First-principles data

r2SCAN+rVV10 gives L12 LaSn3 a formation energy of -0.61 eV per atom. In the lab, it shows a formation enthalpy of -253 kJ/mol (AuCu3 type, 298 K, calorimetry).
rev-vdW-DF2 predicts that ScBeCF (space group R-3m) has a formation energy of -1.74 eV per atom.
DFT (r2SCAN) predicts that LiInGa2 (space group P4/mmm) has a formation energy of -0.14 eV per atom.
PBE0 gives BeCl2 (space group Pa-3) a formation energy of -1.54 eV per atom. When BeCl2 (phase not stated) is measured, the formation enthalpy is -490.4 kJ/mol (298.15 K).
DFT (r2SCAN) predicts that HoRuAsO (space group P4/nmm) has a formation energy of -2.08 eV per atom.
r2SCAN+rVV10 gives Nd4SbTe3 (space group Pm-3m) a formation energy of -1.65 eV per atom.
DFT (r2SCAN) predicts that Fe9Ga2Ge3Te8 (space group P3m1) has a formation energy of -0.11 eV per atom.
r2SCAN+U gives FeTiO3 (space group Cc) a formation energy of -2.57 eV per atom. Measurements on FeTiO3 (R-3) find a formation enthalpy of -1246.4 kJ/mol (298 K).
r2SCANh gives ordered CuSn0.5Si0.5S2 (space group P3_121) a formation energy of -0.53 eV per atom.
r2SCAN+rVV10 predicts that Sn11As4 (space group F-43m) has a formation energy of 0.02 eV per atom.
DFT (r2SCAN) gives CaSi7As2 (space group P-4m2) a formation energy of -0.21 eV per atom.
hybrid DFT (HSE06) predicts that ZnWN2 (space group P6_3mc) has a formation energy of -0.32 eV per atom.